compound  functional  VBD [V]  maximum field strength at breakdown [MV/cm]  field at which the electron impact ionization coefficient reaches 10⁴ cm⁻¹ [MV/cm]  drift velocity of electrons at breakdown [10⁷ cm/s]
20 µm thick 3C-SiC layer doped at 5 × 10¹⁵ cm⁻³  Quantum ESPRESSO (PBE)  586  1.01  1.01  1.54